Task: estimate the PBEsol with a finer k-mesh on r2SCAN+rVV10 geometries result for the Pt(001)/P4mm-PbTiO3(001)/Pt(001) junction in short circuit (17-cation-plane film, PbO-ended, fcc Pt epitaxially strained to the film, abrupt interfaces, one polar domain, outermost cation layer at the top interface 100 % Ba) (remark: not checked against measurements).
Answer: energy asymmetry between the polar states, E(P_up) − E(P_down) 0.06 J/m2